Simulation summary

When Co2 Cu1 In1 Mn1 Si1 (P4mm, tetragonal) is calculated with r2SCAN meta-GGA, the atomic volume is 13.6 A^3/atom.

When As5 Mo1 Ti2 (Cm, monoclinic) is calculated with r2SCAN+rVV10, the atomic volume is 17.4 A^3/atom.

We ran r2SCAN meta-GGA on Ca3 O5 Ti1 (C2/m, monoclinic) and found that its atomic volume is 14.1 A^3/atom.

When LaNbS4 (P2/c) is calculated with r2SCAN+rVV10, the atomic volume is 23.4 A^3/atom.

We ran r2SCAN meta-GGA on Ti2C (Pn-3m) and found that its atomic volume is 15.7 A^3/atom.

We ran r2SCAN meta-GGA on Li3 Ni2 Sc1 (P3m1, trigonal) and found that its atomic volume is 16.9 A^3/atom.

We ran r2SCAN meta-GGA on Ag2 Ca1 S4 W1 (P-1, triclinic) and found that its atomic volume is 20.9 A^3/atom.

When Al2 Si2 Sn1 (P3, trigonal) is calculated with r2SCAN meta-GGA, the atomic volume is 21.3 A^3/atom.

We ran r2SCAN meta-GGA on Sr3SnO4 (I-43m) and found that its atomic volume is 17.2 A^3/atom.

We ran r2SCAN+U on Fe7 O12 Zn2 (C2/m, monoclinic) and found that its atomic volume is 10.7 A^3/atom.

We ran r2SCAN meta-GGA on In1 O6 Ru2 (P4_2/mnm, tetragonal) and found that its atomic volume is 11.3 A^3/atom.

We ran r2SCAN meta-GGA on Hf1 Ni1 Si1 (Pnma, orthorhombic) and found that its atomic volume is 14.4 A^3/atom.

We ran r2SCAN meta-GGA on Fe3 Mn2 (Cmme, orthorhombic) and found that its atomic volume is 12.7 A^3/atom.

When Cu1 Mg1 Pd1 (P4mm, tetragonal) is calculated with r2SCAN meta-GGA, the atomic volume is 14.4 A^3/atom.

When SrCaMoTe4 (P2/m) is calculated with r2SCAN meta-GGA, the atomic volume is 32.3 A^3/atom.

We ran r2SCAN meta-GGA on Ag1 Ge1 Sn2 Ta2 Ti1 Zn1 (Pm, monoclinic) and found that its atomic volume is 19.2 A^3/atom.

We ran r2SCAN+U on Mg5 Mo2 O8 (I4/mmm, tetragonal) and found that its atomic volume is 10.4 A^3/atom.

We ran r2SCAN meta-GGA on Al4 Cr4 Nb1 V3 (P4mm, tetragonal) and found that its atomic volume is 14.3 A^3/atom.

We ran r2SCAN+U on Co1 F1 O2 Sr1 (P4/nmm, tetragonal) and found that its atomic volume is 13.7 A^3/atom.

We ran r2SCAN meta-GGA on Co3 Cu5 Ni2 Pd2 (P4/nmm, tetragonal) and found that its atomic volume is 11.7 A^3/atom.

We ran r2SCAN meta-GGA on La3CuO4N (C2/m) and found that its atomic volume is 14.9 A^3/atom.

We ran r2SCAN+rVV10 on Cr2CuAs2 (Cmcm) and found that its atomic volume is 15.3 A^3/atom.

When Cr1 O5 Ru1 (P4/n, tetragonal) is calculated with HSE06+D3, the atomic volume is 11.2 A^3/atom.

We ran r2SCAN meta-GGA on B1 Ga2 (P1, triclinic) and found that its atomic volume is 15.8 A^3/atom.